Relaxed structures from a DFT study of the gas-phase abstraction Al(N(CH3)2)3 + O → Al(CH3NCH2)(N(CH3)2)2 + OH

They can include metastable forms and fragments. Learned potentials proposed many of the starting structures.

The products' complex (1 Al, 6 C, 18 H, 3 N and 1 O atoms, triplet), relaxed in ωB97X-D3(BJ):
29
pbc="F F F"
Al -0.074 0.495 0.831
C -1.033 -1.823 2.099
H -1.818 -2.33 2.672
H 0.006 -1.943 2.424
H 0.115 1.993 2.662
N -1.352 -0.674 1.397
C -2.76 -0.479 1.113
H -3.178 -1.316 0.522
H -2.912 0.449 0.537
H -3.359 -0.399 2.041
C 2.678 0.296 -0.003
H 2.828 0.499 -1.083
H 2.667 1.249 0.542
H 3.546 -0.299 0.338
N 1.451 -0.425 0.234
C 1.377 -1.697 -0.441
H 0.44 -2.211 -0.185
H 2.225 -2.341 -0.138
H 1.439 -1.579 -1.542
C 0.301 2.195 -1.463
H -0.384 2.79 -2.096
H 0.667 2.835 -0.648
H 1.16 1.904 -2.103
N -0.378 1.042 -0.922
C -0.908 0.157 -1.928
H -1.651 0.681 -2.56
H -0.116 -0.219 -2.608
H -1.4 -0.708 -1.459
O 0.421 1.858 1.765

The reactants' complex (1 Al, 6 C, 18 H, 3 N and 1 O atoms, triplet), relaxed in ωB97X-D3(BJ):
29
pbc="F F F"
Al -0.288 0.932 0.086
C -2.26 0.094 1.968
H -2.671 -0.919 2.159
H -3.035 0.821 2.288
H -1.391 0.228 2.633
N -1.875 0.265 0.585
C -2.981 0.095 -0.331
H -3.427 -0.918 -0.254
H -2.646 0.228 -1.374
H -3.799 0.822 -0.152
C 1.189 -1.229 1.356
H 0.177 -1.656 1.329
H 1.836 -1.808 0.666
H 1.601 -1.365 2.374
N 1.149 0.169 1.01
C 2.44 0.813 1.017
H 2.334 1.881 0.777
H 2.914 0.726 2.012
H 3.134 0.35 0.285
C 1.426 0.804 -2.231
H 1.251 0.707 -3.319
H 1.47 1.874 -1.981
H 2.415 0.348 -2.019
N 0.371 0.16 -1.487
C 0.215 -1.241 -1.784
H -0.6 -1.668 -1.183
H -0.025 -1.386 -2.855
H 1.143 -1.814 -1.58
O -0.067 2.686 0.004
